{"formula": "AlAs", "sg": "F-43m", "case": "recoiling As atom, bonded to 4 Al, 144-atom cell at 0 K, kicked about 3° off [110], 33° from pointing at a bonded neighbour, on a line that passes 0.2 Å from the As atom 4.0 Å ahead", "xc": "r²SCAN molecular dynamics", "remark": "not checked against measurements", "displacement threshold energy Ed for creating a stable defect of any kind [eV]": 31.1, "Ed (Frenkel defect, not necessarily of the primary knock-on atom) [eV]": 31.1}
{"formula": "GaN (gallium(III) nitride)", "sg": "P63mc, hexagonal", "case": "struck N lattice atom, wurtzite phase, primary knock-on atom with 4 Ga nearest neighbors, 192-atom simulation cell, T = 0 K, initial velocity along [0.19 0.81 -1 0.17], 14° from the vector to a nearest neighbor, aimed 0.5 Å wide of the Ga atom 1.9 Å ahead", "xc": "r²SCAN molecular dynamics", "remark": "not checked against measurements", "displacement threshold energy Ed for creating a stable defect of any kind [eV]": 19.7}
{"formula": "Sb2Te3 (antimony tritelluride)", "case": "struck Sb lattice atom, tetradymite structure, primary knock-on atom coordinated by 6 Te, 140-atom simulation cell at 0 K with the r2SCAN+rVV10 lattice, Miller-Bravais recoil direction [-1 0.39 0.61 0.14], 19° from the nearest bond direction, straight-line path passing 1.0 Å from the Te atom 2.8 Å ahead", "xc": "r²SCAN molecular dynamics", "remark": "not checked against measurements; the damage lies in a narrow window, as a stronger kick left none", "displacement threshold energy Ed for creating a stable defect of any kind [eV]": 19.7, "Ed (Frenkel defect, not necessarily of the primary knock-on atom) [eV]": 26.0}
{"formula": "BN (boron nitride)", "case": "struck B lattice atom, hexagonal BN structure, atom with 3 N neighbours, 192 atoms at 0 K, lattice from r2SCAN+rVV10, recoil direction [0.82 0.18 -1 0.92] (69° from a bond), passing 0.7 Å from the B atom 4.3 Å along the path", "xc": "r²SCAN molecular dynamics", "remark": "not checked against measurements", "displacement threshold energy Ed for creating a stable defect of any kind [eV]": 34.2, "Ed (Frenkel defect, not necessarily of the primary knock-on atom) [eV]": 34.2}